{"compound": "Ca2Ni3RuGe4", "space_group": "P-4m2", "method": "r2SCAN", "states at the Fermi level [per eV per atom]": 0.40}
{"compound": "orthorhombic zirconium cobalt hydride (ZrCoH₃)", "space_group": "Cmcm, orthorhombic", "method": "r2SCAN", "states at the Fermi level [per eV per atom]": 0.20}
{"compound": "monoclinic intermetallic Ca₂Ag₂Al₃", "space_group": "C2/m, monoclinic", "method": "r2SCAN", "states at the Fermi level [per eV per atom]": 0.43}
{"compound": "cubic Ta₃Cu₃N (tantalum copper nitride)", "space_group": "Fd3̄m, cubic", "method": "r2SCAN", "states at the Fermi level [per eV per atom]": 0.55}